Calculated properties

Calculations on zinc at the nickel position in LaNiP (#194) (1 out of 12) with r²SCAN+rVV10 yield a substitution energy of 0.57 eV.
Calculations on neutral interstitial nickel in Zr3Ti4NiSi8 (#6) (calculated in a cell of 32 atoms) with r²SCAN (remark: doubtful: the average over energy may be far from the value at the Fermi level itself, and can even change the other way) yield an average DOS within approximately ±0.4 eV of the Fermi level of 0.417 states/eV per atom.
Calculations on the (100) surface plane of Hg2ZnO3 (#36) (5.3 Å thick film) with GGA-PBEsol yield a surface energy γ of 0.47 J/m2.
With WC, we obtain for CrZrCN (R3m) (remark: not the ground state) an average DOS within approximately ±0.4 eV of the Fermi level of 0.462 states/eV per atom, a near-EF spin polarization of 55.19 % and a maximum site-projected spin moment of 2.332 μB.
With HSE, we obtain for RuCo2Rh3Al6 (#25) an average DOS within approximately ±0.4 eV of the Fermi level of 0.135 states/eV per atom.
Calculations on Co3Ga2Ge2 (#71) with HSE yield a computed band gap of 0.00 eV.
Calculations on the (110) surface plane of Zr5Ru4Ni (#123) (9.1 Å thick film) with GGA-PBEsol yield an E_vac − EF of 4.19 eV.
Calculations on the (001) surface plane of PtSbTe (#198) (13.1 Å thick film) with rMS-RPBEl yield an average DOS within approximately ±0.2 eV of the Fermi level of 0.356 states/eV per atom.
With WC, we obtain for the (100) surface plane of LaYBC2 (#107) (11.2 Å thick film) an average DOS within approximately ±0.2 eV of the Fermi level of 0.488 states/eV per atom.
Calculations on the neutral selenium vacancy (site 4 of 7) in NbW3Se7Te (#156) (48-atom cell, μi = μi(pure element)) with optB88-vdW (remark: doubtful: it includes the strain energy of another functional's geometry) yield a formation enthalpy of 2.41 eV.
With GGA-PBEsol, we obtain for AgAuS2 (#12) an average DOS within approximately ±0.2 eV of the Fermi level of 0.137 states/eV per atom, a VRH shear modulus G of 13.83 GPa, a Young's modulus (Voigt–Reuss–Hill average) of 37.69 GPa, a ν_VRH of 0.363, a longitudinal wave speed cL in a polycrystal of 2.870 km/s and a transverse acoustic velocity vT in polycrystalline form of 1.332 km/s.
With HSE, we obtain for the (100) surface of HfCo4As2 (P42/mnm) (10.4 Å film) (remark: doubtful: it includes the strain energy of another functional's geometry) a surface energy γ of 1.33 J/m2.